Crystal & Space group & System & Functional & Remark & Result \\
\hline
B in place of one Si atom 4.9 Å below the Ni/Si-terminated NiSi(111) surface & - & axes b < a < c & rev-vdW-DF2 & - & height of B above the clean surface's top atoms -5.06 Å; displacement of B from the lattice site 0.14 Å; distance from B to the nearest Ni 2.08 Å; Bader charge of B -0.10 e; largest displacement of a host atom 0.36 Å \\
tetragonal Al₃Ti (titanium trialuminide) & #139 & Ti lattice sites left vacant at random, D0₂₂-type, defect concentration 25% on the titanium sublattice, 6.2 per 100 sites overall & LDA on PBEsol geometries & - & density of states at the Fermi level 0.46 states/(eV atom) \\
decomposition SiCl₂CH₂CHCH₂* → SiClCH₂CHCH₂* + Cl* over Ni-terminated δ-Ni₂Si(100), indexed with b < a < c & - & - & r2SCAN+rVV10//rev-vdW-DF2 & the same calculation in rev-vdW-DF2 missed its lab check & activation barrier from the adsorbed reactant 0.35 eV \\
a bilayer of WSSe (S-W-Se from the bottom) on MoSSe (S-Mo-Se from the bottom) with its upper layer shifted 5/6 of the cell's long diagonal from AbA AcA stacking & - & sites lettered from the bottom, anions in capitals, strained to a common lattice, AbA BaB is at 1/3 & r2SCAN+rVV10 & not checked against measurements & energy relative to AbA BaB stacking 47.67 meV per unit cell; interlayer spacing between the facing atomic planes 3.549 Å; electrostatic potential step (vacuum above minus below) 1417.0 mV \\
the reaction AlH(CH2CHCH2)* → Al(CH2CHCH2)* + H* on Al/Co-terminated CoAl(110) & - & - & RPBE//rev-vdW-DF2 & - & activation barrier from the adsorbed reactant 0.04 eV \\
beta-gallium oxide & - & magnesium substitutional on gallium, Ga site with 6 O ligands, mean bond length 2.00 Å, net spin moment 1 μB when the charge is 0 and 0 μB when it is -1 & HSE06 & this level is far from its measurements & mass-weighted displacement ΔQ between the charge states (0/-1) 2.67 amu^½ Å; largest displacement of an atom between the charge states (0/-1) 0.21 Å \\
gas-phase dissociative electron attachment e⁻ + YCl2(OEt) → YCl(OEt) + Cl⁻ & - & - & CCSD(T)//ωB97X-D3(BJ) & not checked against measurements & thermochemical threshold energy at 0 K 1.77 eV \\
V,N-codoped polar orthorhombic Hf₀.₅Zr₀.₅O₂ (Pca2₁) with V on 6.25% of cation sites and N on 3.12% of anion sites & - & mechanically free, single Hf₁₅Zr₁₅V₂O₆₂N₂ SQS, monodomain, long axis as 1, polarization as 3, sign of P taken from the fluorite reference & r2SCAN+rVV10 & functionals disagree widely & clamped-ion piezoelectric constant e33 0.66 C/m²; internal-strain part of the piezoelectric constant e33 -2.35 C/m² \\